1. GaAlAsP [I212121, #24], temperature: 300, mass of: As, mass: 31.0: Boltzmann equation in the hybrid HSE06, with As's mass set to 31 direction-averaged lattice thermal conductivity κ_lat at 300 K from the HSE06 phonon BTE with one element's atomic mass altered 43.24 W/mK, lattice thermal conductivity along the most conductive direction at 300 K from the Boltzmann transport equation (HSE06, atomic mass of one element changed) 45.94 W/mK, smallest eigenvalue of κ_lat (HSE06, phonon BTE, T = 300 K, one element's mass altered) 38.07 W/mK, κL,max/κL,min at 300 K (HSE06 phonon BTE, mass of one element altered) 1.21, mean lattice thermal conductivity κl at 300 K from HSE06 Boltzmann transport, with all elements monoisotopic and one assigned a different mass 44.28 W/mK, average phonon linewidth-to-frequency ratio at 300 K from the HSE06 Boltzmann transport equation with the mass of one element altered 0.52 %
2. barium titanium oxide (Ba4Ti3O10) [I4/mmm, #139], (0 0 1) slab: DFT-r2SCAN E_surf 0.39 J/m²
3. Co2RuAl [Fm-3m]: G₀W₀@PBEsol G0W0/PBEsol hot-electron lifetime at 2 eV 3.6 fs, hot-electron inelastic scattering length at 2 eV by G0W0 starting from PBEsol 3.6 nm, hot-electron inelastic scattering length at 5 eV by G0W0 starting from PBEsol 1.1 nm, quasihole lifetime at 2 eV from one-shot GW on top of PBEsol 3.6 fs, hole inelastic mean free path at 2 eV (G0W0 on top of PBEsol) 0.7 nm, majority-to-minority electron IMFP ratio λ↑/λ↓ at 2 eV from G₀W₀ with a PBEsol starting point 4.8
4. magnesium tin oxide (MgSn2O3) [Pnma, #62], (1 0 3) slab: DFT-r2SCAN E_surf 0.53 J/m²
5. AgMg2AlS4 [Pmn21], temperature: 300: DFT-HSE06 lattice contribution to the thermal conductivity at 300 K, maximum over all directions (Boltzmann transport, HSE06) 3.14 W/mK, HSE06-BTE average κ_lat at 300 K with no isotope scattering 3.01 W/mK, four-phonon scattering fraction for heat-carrying phonons at 300 K (BTE, HSE06) 18.1 %, phonon mean free path at 50% cumulative lattice thermal conductivity at 300 K (BTE, HSE06) 108.9 nm, phonon thermal conductivity along a at 300 K from the BTE with HSE06 force constants 3.13 W/mK, lattice thermal conductivity along the b axis at 300 K from the Boltzmann transport equation with HSE06 2.67 W/mK
6. stannite Cu2ZnSiTe4 [I-42m, #121], wavelength: 980, thickness: 1500, diameter: 30, bias: 3, gap: G0W0, bands: hse06: G₀W₀@r2SCAN, with r2SCAN's spin-orbit correction computed band gap energy Eg of the photodiode material 0.73 eV
7. Ag2CdGeTe2Se2 [C2, #5]: DFT-HSE06 computed band gap 0.80 eV
8. Ta2Ru6B [Fm-3m]: Eliashberg theory (on r2SCAN's linear response, with PBEsol's spin-orbit correction) γ (r2SCAN, with SOC correction if any) 18.45 mJ/(mol K²), r2SCAN superconducting critical temperature from the anisotropic Eliashberg equations with any spin–orbit coupling (SOC) correction applied 1.0 K, r2SCAN electron-phonon coupling constant λ including any spin-orbit correction 0.41, r2SCAN superconducting transition temperature from isotropic Eliashberg theory including any spin-orbit correction 0.5 K, r2SCAN London penetration depth λL in the clean limit, including any SOC correction 50 nm, clean-limit coherence length (r2SCAN, with any SOC correction) 820 nm